tetragonal Be2SiC2 (P-4m2) by r2SCAN+rVV10 → crystal density 2.88 g/cm³, energy above the convex hull of competing phases 241 meV per atom, cohesive energy per atom 5.67 eV per atom
Zr2Ir2SbAs (P-4m2), compare: mixture by PBEsol against the same mixture relaxed again → PBEsol energy relative to the mixture of competing phases 20 meV per atom
cubic K2LiSb3O9 (Pn-3) by HSE → computed band gap 4.02 eV
tetragonal LiGa2AsSe2 (I-4m2) by r²SCAN → G-modulus 26 GPa, Young's modulus E 65 GPa
tetragonal CuGaSe2 (P-4m2) by HSE → computed minimum direct band gap 0.95 eV [measured: CuGaSe2 (chalcopyrite, I-42d): band gap = 1.67 eV (direct)]
trigonal CaBi2TeSe3 (P3m1) by r²SCAN → crystal density 6.39 g/cm³, energy above the convex hull of competing phases 5 meV per atom, cohesive energy per atom 3.29 eV per atom
tetragonal ThMn2GaSi (I4mm) by r²SCAN → energy above the convex hull of competing phases 22 meV per atom, N(E_F) 0.51 per eV per atom
La2Pt5Bi (P-3m1) by r²SCAN → total magnetic moment per atom 0.00 μB/atom
HfW4C5 (P63/mmc), (10-12) surface by r²SCAN → γ_surf 3.33 J m⁻²
Sr2ZrSe4 (Pbcn) by r²SCAN → total magnetic moment per atom 0.00 μB/atom
tetragonal LiMgNbO4 (P4122) by G0W0 from r2SCAN → computed E_g,dir − E_g (G0W0, no excitonic effects) 0.04 eV
tetragonal RbMnP (P4/nmm) by HSE → computed band gap 1.94 eV
monoclinic Br3F5 (Cm) by HSE → computed band gap 2.96 eV
rhombohedral TaNb2C3 (R3m) by r²SCAN → crystal density 9.97 g/cm³, energy above the convex hull of competing phases 9 meV per atom, cohesive energy per atom 7.94 eV per atom, N(E_F) 0.21 per eV per atom
rhombohedral Mg3Nb4CrC8 (R-3m) by GGA-PBEsol → V/N 10.7 Å³ per atom
cubic Li3In3Sn5(111) slab (P-43m) by r2SCAN+rVV10 → γ_surf 0.63 J m⁻²
RePdP2 (P2/m) by r2SCAN+rVV10 → V/N 14.7 Å³ per atom
tetragonal Sr2NiRhO6 (I4/m) by r2SCAN+U → maximum local magnetic moment 1.66 μ_B, μ_0M_s 0.00 T, energy by which FM order is favored over the best competing order -18.5 meV per magnetic atom
orthorhombic Hg3BeS4 (Pmn21) by r²SCAN → crystal density 6.85 g/cm³, energy above the convex hull of competing phases 46 meV per atom, cohesive energy per atom 2.57 eV per atom
monoclinic TiGeO4 (P2/c) by r²SCAN → V/N 9.7 Å³ per atom
rhombohedral BiZn2Mn2AlTe4 (R3m) by r2SCAN+rVV10 → B_0 46 GPa
LaNi6Cr7O18 (R-3) by HSE → computed band gap 4.47 eV
InVO4 (Pnc2) by r²SCAN → G-modulus 53 GPa, Young's modulus E 142 GPa
alpha-LiAlO2 (R-3m), (10-14) surface by r²SCAN → ionization potential 6.19 eV